Computed values

SevenNet-0 (machine-learned potential) gives the (010) face of HgCd<sub>2</sub>O<sub>3</sub> (space group Imm2, #44) (16.2 Å film) a specific surface energy of 0.60 J/m2. DFT-HSE06 gives Cd<sub>3</sub>MgTe<sub>3</sub>Se (space group R3m, #160) a Debye temperature from elastic constants of 176.7 K. LDA+U predicts that a neutral Co<sub>In</sub> center in CoInF<sub>6</sub> (space group R-3, #148) (32-atom cell) (remark: doubtful: the cell's symmetry or starting geometry may have kept it from a lower structure) has a spin polarisation in the vicinity of the Fermi level of -94.54 %. DFT-PBEsol gives the (101) face of NiHf<sub>4</sub>Si (space group P4/mcc, #124) (6.0 Å film) a specific surface energy of 2.18 J/m2. SevenNet-l3i5 (machine-learned potential) predicts that Sc2ZrO (space group P63/mmc) (remark: doubtful: it relaxed to a cell whose proportions differ from the given one's by over 8%) has a stiffness matrix element C44 of 27.41 GPa, a ν (Hill average) of 0.333, a speed of sound (longitudinal, polycrystalline) of 5.305 km s⁻¹, a polycrystalline shear wave velocity of 2.654 km s⁻¹ and a Debye temperature from elastic constants of 351.8 K. DFT-PBEsol predicts that Ge substituting for Ga in Ir2Ni5Ga (space group Fmmm) (1 in 4) has a density of states within about 0.4 eV of the Fermi energy of 1.347 states/eV per atom. GAM gives ZrHf<sub>2</sub>Mn<sub>2</sub>S<sub>8</sub> (space group C2, #5) a net magnetic moment μ of 0.77 μB per atom. DFT-PBEsol predicts that Al<sub>3</sub>CuNiCo (space group P4mm, #99) has a polycrystalline shear wave velocity of 3.811 km s⁻¹ and a Debye temperature from elastic constants of 552.5 K.